Computed values

Task: estimate the MGGAC result for PdNb2S4Te2 [No. 12].
Answer: electronic density of states near the Fermi level (within about 0.4 eV) 0.203 states/eV per atom